| formula | symmetry | system | functional | remark | result |
|---|---|---|---|---|---|
| bare (100)-oriented silicon surface with asymmetric dimers in a primitive (2×2) pattern | - | Si atom (in C6H15O3Si; bonded to H and 3 O) of reacted Si(OEt)4 (split into C6H15O3Si (on Si) and C2H5O (on Si)), coverage 0.85 per nm² | r2SCAN ΔSCF on r2SCAN+rVV10 geometries | not checked against measurements; other products may be lower | core-level Si 2p3/2 binding-energy shift (relative to Si bonded to 4 O in gaseous Si(OEt)4) 0.68 eV; initial-state part of the Si 2p3/2 shift (relative to Si bonded to 4 O in gaseous Si(OEt)4) 2.23 eV; final-state (screening) part of the Si 2p3/2 shift (relative to Si bonded to 4 O in gaseous Si(OEt)4) -1.55 eV |
| Al0.75Sc0.25N in the flat-layer P6_3/mmc-type hexagonal structure (planarity imposed), 8.33% of cation sites occupied by La | - | clamped to the wurtzite phase's (0001) plane at 0% biaxial strain, one quasi-random Al32Sc12La4N48 cell | r2SCAN+rVV10 | the same calculation in HSE06 missed its lab check | calculated VBM–CBM gap (counting any defect levels) 1.86 eV |
| HfO2 | Pca2_1 | point defect F_{O}, charge 0, spin 1/2, on the O site with 3 Hf at a mean 2.10 Å, about C1 symmetry, nucleus: Hf with 7 O at 2.06 to 2.22 Å, 3.38 Å from the atom with the most spin | HSE06 hybrid DFT | hardly checked against measurements for such a metal; this charge is never the stable one; the electron may be partly the host's own; the orbital term is left out, and may be large; the isotropic part lacks core polarization | Hf-177 isotropic HFCC 30.7 MHz; axial hyperfine constant b of hafnium-177 with A∥ = a + 2b -0.96 MHz |
| monoclinic P21/c HfO2 with 6.25% cation-site Ni doping and 3.12% of O sites vacant for charge compensation | - | stress-free, one quasi-random Hf30Ni2O62 cell | HSE06 hybrid DFT | not checked against measurements | average ion-clamped dielectric constant ε∞ 4.20 |